Calculated properties

We ran HSE06 hybrid DFT on tetragonal LaSb2O4I (P4/mmm, no. 123) (remark: without LO-TO splitting) and found that its highest phonon wavenumber at q = 0 (without LO–TO splitting) is 528 1/cm.

When cubic Ta2ZnN4 (Fd-3m, no. 227) is calculated with r2SCAN+D3(BJ)-ATM, the lowest optical-branch frequency at the BZ center (negative for an imaginary mode) is -148.4 1/cm and the optical birefringence (extraordinary minus ordinary) is 0.000.